Simulation summary

AuAgCu2 [P4/mmm] / r2SCAN / electronic density of states near the Fermi level (within about 0.4 eV): 0.265 states/eV per atom